[GGA-PBEsol] ferroelectric orthorhombic HfO2(100) slab, 10.4 Å slab: ionization potential = 7.18 eV